Task: estimate the r²SCAN result for PdPtSi2 (Pm, no. 6).
Answer: density of states within about 0.4 eV of the Fermi level 0.248 states/eV per atom

Task: estimate the r²SCAN result for W5Ge3 (P63/mcm, no. 193) (under biaxial strain of +0.75% in the (0001) plane).
Answer: density of states within about 0.4 eV of the Fermi level 0.668 states/eV per atom

Task: estimate the r²SCAN+rVV10 result for TaSi5C6 (P3m1, no. 156) (under biaxial strain of +3% in the (0001) plane).
Answer: density of states within about 0.4 eV of the Fermi level 0.145 states/eV per atom

Task: estimate the r²SCAN result for Ga4Ti5 (P63/mcm, no. 193) (uniaxial strain ε = +3% along [0001]).
Answer: density of states within about 0.4 eV of the Fermi level 1.005 states/eV per atom, energy relative to the unstrained cell 7.600 meV/atom and uniaxial stress, positive in tension 5.257 GPa

Q: What does GGA-PBE give for Ti5ZrN6 (C2/m, no. 12) (uniaxial strain ε = -1.2% along [100])?
A: The density of states within about 0.4 eV of the Fermi level is 0.411 states/eV per atom, the energy relative to the unstrained cell is 1.864 meV/atom and the uniaxial stress, positive in tension is -4.918 GPa.

Q: What does GGA-PBEsol give for Hf4C3Si (P63/mmc) (on the lattice of Ta4C3Si) (remark: doubtful)?
A: The density of states within about 0.4 eV of the Fermi level is 0.174 states/eV per atom.

Q: What does WC give for Al3Mn6TaAs3 (P-6m2, no. 187) (under biaxial strain of -3.6% in the (0001) plane)?
A: The density of states within about 0.4 eV of the Fermi level is 0.761 states/eV per atom, the spin polarisation near the Fermi level is 19.94 % and the largest spin moment on one atom is 1.859 μB.

Q: What does LDA give for MoW2NbSe8 (P-6m2, no. 187)?
A: The density of states within about 0.4 eV of the Fermi level is 0.216 states/eV per atom.

Task: estimate the GGA-PBEsol result for TiNbN2 (C2, no. 5).
Answer: density of states within about 0.4 eV of the Fermi level 0.426 states/eV per atom

Task: estimate the AM05 result for Ni10ZrBa (P6/mmm, no. 191).
Answer: density of states within about 0.4 eV of the Fermi level 1.204 states/eV per atom, spin polarisation near the Fermi level -32.61 % and largest spin moment on one atom 0.373 μB

Task: estimate the GGA-PBEsol result for Ni3Mo2P (P63/mmc, no. 194) (-2.25% biaxial strain parallel to (10-10), zero out-of-plane strain).
Answer: density of states within about 0.4 eV of the Fermi level 0.793 states/eV per atom, energy relative to the unstrained cell 27.69 meV/atom and mean in-plane stress, positive in tension -17.25 GPa

Task: estimate the GGA-PBEsol result for InAg5AsO6 (P312, no. 149) (under biaxial strain of +1% in the (0001) plane).
Answer: density of states within about 0.4 eV of the Fermi level 0.135 states/eV per atom, energy relative to the unstrained cell 1.674 meV/atom and mean in-plane stress, positive in tension 2.152 GPa

Q: What does PBE+D3(BJ) give for AgHgBrI (P3m1, no. 156) (remark: doubtful)?
A: The density of states within about 0.4 eV of the Fermi level is 0.530 states/eV per atom.

Q: What does vdW-DF2 give for ordered CuS0.5Se0.5 (P3m1, no. 156) (under biaxial strain of +0.75% in the (0001) plane)?
A: The density of states within about 0.4 eV of the Fermi level is 0.311 states/eV per atom.

Q: What does vdW-DF-C09 give for Al3Nb2Ti3 (P63/mcm, no. 193) (under biaxial strain of +0.75% in the (10-10) plane)?
A: The density of states within about 0.4 eV of the Fermi level is 0.872 states/eV per atom.

Task: estimate the GGA-PBE result for VMoN2 (P-3m1) (P-3m1 order with 12% unlike pairs).
Answer: density of states within about 0.4 eV of the Fermi level 0.388 states/eV per atom